DFT results

| Crystal | Space group | System | Theory | Remark | Result |
|---|---|---|---|---|---|
| fluorite-type CoSi2 | Fm-3m | Nb migration by the vacancy mechanism, path: the lowest for long-range travel, on Co's site, paired with a vacancy of Co | DFT (PBEsol) | a rival form or path lies close; not checked against measurements | volume of migration, defined as +∂E<sub>m</sub>/∂p 5.2 Å3; minimum ∂E<sub>m</sub>/∂ε<sub>biax</sub> over orientations, (001) plane, tensile strain positive -211 meV/%; highest slope of migration energy vs. tensile biaxial strain in the (001) plane among hop orientations 129 meV/%; smallest signed change in migration barrier per unit tensile strain over all orientations, uniaxial stress along [100] -126 meV/%; maximum strain derivative of the migration barrier over orientations, uniaxial stress along [100] (tensile strain positive) 85 meV/% |
| Ge + Ir system (two neutral atoms in free space) | - | lowest-energy spin-unrestricted solution found | scalar-relativistic LDA | unlike r2SCAN's | net number of unpaired spins at a separation of 0.35 Å 1 |